First-principles data

At the PBEsol, fully quasi-harmonic level, V4O7(OH) (Pm) shows a fully quasi-harmonic average linear thermal expansivity at 300 K using the PBEsol functional of 8.6 ×10⁻⁶ K⁻¹. According to r2SCAN+rVV10, Li5Mn2SbP2 (I4/mmm) has a formation energy of -0.71 eV per atom. According to r2SCAN meta-GGA, MnCu (P4/mmm) has a theoretical bandgap of 0.00 eV. According to r2SCAN+D4, Al2TaO5F (C2/m) has a V/N of 11.0 Å³/atom. According to r2SCAN+rVV10, K3Au3Bi2 (Pmmn) has a magnetization M of 0.00 μB per atom. At the r2SCAN+rVV10 level, LuAuSe2 (Pnma) shows a formation energy of -1.25 eV per atom. According to r2SCAN+rVV10, CsPbAs (P3m1) has a V/N of 37.1 Å³/atom. At the r2SCAN+D4 level, PCl6 (P-1) shows a V/N of 28.2 Å³/atom. According to r2SCAN meta-GGA, ZrFe4P12 (Im-3) has a bulk elastic modulus of 171 GPa. According to r2SCAN meta-GGA, Na3PO4 (trisodium phosphate) (I-42m) has a magnetization M of 0.00 μB per atom. According to HSE06 hybrid DFT, Ag3SbTe3 (R-3) has a theoretical bandgap of 0.92 eV. At the r2SCAN meta-GGA level, NaCr2O5 (C2/c) shows a V/N of 11.5 Å³/atom.